Calculated properties

Within r2SCAN+rVV10 with HSE06 band edges, a cubic InAs(110)/cubic Bi2Sn2O7(110) stack is found to have a ΔEv (film relative to the substrate) of 1.50 eV and a ΔEc (film relative to the substrate) of -1.71 eV.
the cubic FeNi3(100)/rock-salt KI(100) interface was studied in r2SCAN+rVV10 with HSE06 band edges (remark: this method failed a lab check: a barrier's change between two metals on one substrate), where its n-type SBH equals 1.26 eV and its p-type SBH equals 3.45 eV.
Within r2SCAN+rVV10, a film of orthorhombic CaTiO3(010) on rhombohedral LaAlO3(01-12), coincidence cell 3 is found to have a shortest distance across the interface of 1.80 Å.
Within r2SCAN+rVV10, a film of trigonal PtSe2(0001) on hexagonal AlN(10-10) (remark: this method failed a lab check: work of separation) is found to have a work of separation per unit area of 0.585 J m-2.
a cubic CaO(100)/antiperovskite K3AuO(110) stack, coincidence cell 2 was studied in r2SCAN+rVV10 with HSE06 band edges, where its ΔEv (film relative to the substrate) equals -1.03 eV and its ΔEc (film relative to the substrate) equals 2.87 eV.
a film of rhombohedral Ti5Al2C3(0001) on hexagonal BN(0001) was studied in r2SCAN+rVV10, where its shortest distance across the interface equals 2.17 Å and its interfacial dipole energy equals 1.96 eV.
Within r2SCAN+rVV10 with HSE06 band edges, the Nb2CS2–1L-phosphorene interface (remark: this method failed a lab check: a barrier's change between two contacts, against spectra) is found to have an n-type SBH of 1.30 eV and a p-type SBH of 0.214 eV.
SrLa4AcGa5HfO18 [P1] (ISPIN = 1) was studied in DFT-r2SCAN, where its formation energy equals -3.1 eV per atom.
a film of hexagonal Re(10-11) on orthorhombic NiSi(001), coincidence cell 2 was studied in r2SCAN+rVV10, where its work of separation per unit area equals 4.85 J m-2, its shortest distance across the interface equals 2.41 Å and its contact potential difference V_CPD equals 0.546 eV.
Within r2SCAN+rVV10, ThCuSn [P63/mmc] is found to have a volume of 23 Å^3/atom.
a tetragonal ZnF2(110)/cubic Si(110) stack was studied in r2SCAN+rVV10 with HSE06 band edges, where its ΔEv (film relative to the substrate) equals -4.40 eV and its ΔEc (film relative to the substrate) equals 0.641 eV.
Within r2SCAN+rVV10, R3m GeTe(11-20) on R-3m Al4C3(0001) is found to have a work of separation per unit area of 0.658 J m-2, a shortest distance across the interface of 2.20 Å and an interfacial dipole energy of 0.765 eV.